With HSE06, we obtain for the neutral Cu interstitial in IrRbPoO6 in P312 (27-atom supercell, referenced to the pure elements) (remark: doubtful: it includes the strain energy of another functional's geometry) an E_form of 0.92 eV.

Calculations on a neutral Ga vacancy (11-fold site) in YZnGa5 in P4/mmm (28-atom cell, from the pure elements) with BEEF-vdW (remark: doubtful: it includes the strain energy of another functional's geometry) yield an E_form of 0.21 eV.